First-principles data

r²SCAN+U predicts that CuNi4O5 (space group C2/m, No. 12) has a largest atom-resolved magnetic moment of 1.65 μ_B, a volume magnetization μ0M of 0.00 T and an energy of the lowest non-ferromagnetic order relative to the ferromagnetic state of -97 meV per magnetic atom.
hybrid DFT (HSE06) predicts that Ni2FeTaO6 (space group R3, No. 146) has a largest atom-resolved magnetic moment of 3.91 μ_B, a volume magnetization μ0M of 0.11 T and an energy of the lowest non-ferromagnetic order relative to the ferromagnetic state of -63 meV per magnetic atom.
DFT (r2SCAN) gives Mg6V11TcO36 (space group Cm, No. 8) (remark: the magnetic order is undecided) a largest atom-resolved magnetic moment of 0.85 μ_B, a volume magnetization μ0M of 0.04 T and an energy of the lowest non-ferromagnetic order relative to the ferromagnetic state of 0.0 meV per magnetic atom.
DFT (r2SCAN) predicts that Pt4Al (space group I4/m, No. 87) (remark: the magnetic order is undecided) has a largest atom-resolved magnetic moment of 0.08 μ_B, a volume magnetization μ0M of 0.05 T, an absolute DOS spin polarization at EF of 25 % and an energy of the lowest non-ferromagnetic order relative to the ferromagnetic state of 0.0 meV per magnetic atom.
DFT (r2SCAN) predicts that Zr2FeSi2 (space group C2/m, No. 12) has a largest atom-resolved magnetic moment of 1.89 μ_B, a volume magnetization μ0M of 0.00 T, an absolute DOS spin polarization at EF of 0.00 % and an energy of the lowest non-ferromagnetic order relative to the ferromagnetic state of -73 meV per magnetic atom.
DFT (r2SCAN) predicts that Tc3Co (space group Pmmn) (remark: the magnetic order is undecided) has a largest atom-resolved magnetic moment of 1.63 μ_B, a volume magnetization μ0M of 0.31 T, an absolute DOS spin polarization at EF of 20 % and an energy of the lowest non-ferromagnetic order relative to the ferromagnetic state of 1 meV per magnetic atom.
hybrid DFT (HSE06) predicts that KHf3V8O24 (space group P1, No. 1) has a largest atom-resolved magnetic moment of 0.72 μ_B and a volume magnetization μ0M of 0.11 T.
r²SCAN+U predicts that nickel orthotitanate (space group Fd-3m, No. 227) has a largest atom-resolved magnetic moment of 1.69 μ_B, a volume magnetization μ0M of 0.64 T and an energy of the lowest non-ferromagnetic order relative to the ferromagnetic state of 1 meV per magnetic atom.
DFT (r2SCAN) gives NiPt2Hg2 (space group I4/mmm, No. 139) a largest atom-resolved magnetic moment of 1.10 μ_B, a volume magnetization μ0M of 0.00 T, an absolute DOS spin polarization at EF of 0.00 % and an energy of the lowest non-ferromagnetic order relative to the ferromagnetic state of -6 meV per magnetic atom.
r²SCAN+rVV10 predicts that NaCa11Sb6 (space group P4/nmm, No. 129) (remark: the magnetic order is undecided) has a largest atom-resolved magnetic moment of 0.10 μ_B, a volume magnetization μ0M of 0.02 T and an absolute DOS spin polarization at EF of 33 %.
DFT (r2SCAN) predicts that cobalt monoboride (space group I4_1/amd, No. 141) (remark: the magnetic order is undecided) has a largest atom-resolved magnetic moment of 0.34 μ_B, a volume magnetization μ0M of 0.23 T, an absolute DOS spin polarization at EF of 26 % and an energy of the lowest non-ferromagnetic order relative to the ferromagnetic state of 2 meV per magnetic atom.
DFT (r2SCAN) predicts that BaCaCoN2 (space group C2/m) has a largest atom-resolved magnetic moment of 1.62 μ_B, a volume magnetization μ0M of 0.00 T and an energy of the lowest non-ferromagnetic order relative to the ferromagnetic state of -133 meV per magnetic atom.
DFT (r2SCAN) gives ScHf8TiN12 (space group P2/m, No. 10) a largest atom-resolved magnetic moment of 0.49 μ_B, a volume magnetization μ0M of 0.00 T, an absolute DOS spin polarization at EF of 0.00 % and an energy of the lowest non-ferromagnetic order relative to the ferromagnetic state of -17 meV per magnetic atom.
r²SCANh gives Zn16Ti15WO48 (space group R3, No. 146) (remark: the magnetic order is undecided) a largest atom-resolved magnetic moment of 0.65 μ_B and a volume magnetization μ0M of 0.03 T.
r²SCAN+U predicts that Mg32CrV7O40 (space group P4/m, No. 83) (remark: the magnetic order is undecided) has a largest atom-resolved magnetic moment of 3.13 μ_B, a volume magnetization μ0M of 0.02 T and an energy of the lowest non-ferromagnetic order relative to the ferromagnetic state of -39 meV per magnetic atom.
DFT (r2SCAN) predicts that NiAg6Au17 (space group Immm, No. 71) (remark: the magnetic order is undecided) has a largest atom-resolved magnetic moment of 0.14 μ_B, a volume magnetization μ0M of 0.00 T, an absolute DOS spin polarization at EF of 3 % and an energy of the lowest non-ferromagnetic order relative to the ferromagnetic state of 0.0 meV per magnetic atom.
DFT (r2SCAN) gives Ti4GaGe (space group Pmma) (remark: the magnetic order is undecided) a largest atom-resolved magnetic moment of 0.19 μ_B, a volume magnetization μ0M of 0.06 T, an absolute DOS spin polarization at EF of 13 % and an energy of the lowest non-ferromagnetic order relative to the ferromagnetic state of 2 meV per magnetic atom.
DFT (r2SCAN) gives Rb3Nb8O12 (space group I4mm) (remark: the magnetic order is undecided) a largest atom-resolved magnetic moment of 0.17 μ_B, a volume magnetization μ0M of 0.03 T and an absolute DOS spin polarization at EF of 2 %.
DFT (r2SCAN) gives MnHf2N4 (space group Pnnm, No. 58) (remark: the magnetic order is undecided) a largest atom-resolved magnetic moment of 2.73 μ_B, a volume magnetization μ0M of 0.43 T, an absolute DOS spin polarization at EF of 96 % and an energy of the lowest non-ferromagnetic order relative to the ferromagnetic state of 2 meV per magnetic atom.
DFT (r2SCAN) predicts that Zr2Fe3Ni (space group R-3m, No. 166) has a largest atom-resolved magnetic moment of 2.47 μ_B, a volume magnetization μ0M of 0.00 T, an absolute DOS spin polarization at EF of 0.00 % and an energy of the lowest non-ferromagnetic order relative to the ferromagnetic state of -57 meV per magnetic atom.
DFT (r2SCAN) gives Fe5Sn3 (space group P6_3/mcm, No. 193) a largest atom-resolved magnetic moment of 2.88 μ_B, a volume magnetization μ0M of 0.74 T, an absolute DOS spin polarization at EF of 34 % and an energy of the lowest non-ferromagnetic order relative to the ferromagnetic state of -16 meV per magnetic atom. In the lab, Fe5Sn3 (B8_2, P63/mmc) shows an ordered moment of 2.1 μB (for Fe, 77 K).
DFT (r2SCAN) predicts that Ba8HfIr4Ta3O24 (space group Pm-3m) has a largest atom-resolved magnetic moment of 0.15 μ_B, a volume magnetization μ0M of 0.02 T, an absolute DOS spin polarization at EF of 71 % and an energy of the lowest non-ferromagnetic order relative to the ferromagnetic state of 6 meV per magnetic atom.
DFT (r2SCAN) predicts that Sc3Hf6Co8 (space group I4/mmm, No. 139) has a largest atom-resolved magnetic moment of 1.40 μ_B, a volume magnetization μ0M of 0.27 T, an absolute DOS spin polarization at EF of 21 % and an energy of the lowest non-ferromagnetic order relative to the ferromagnetic state of 7 meV per magnetic atom.
DFT (r2SCAN) predicts that Ac4Al3CrO12 (space group Im-3m, No. 229) (remark: the magnetic order is undecided) has a largest atom-resolved magnetic moment of 2.36 μ_B, a volume magnetization μ0M of 0.15 T and an energy of the lowest non-ferromagnetic order relative to the ferromagnetic state of 0.0 meV per magnetic atom.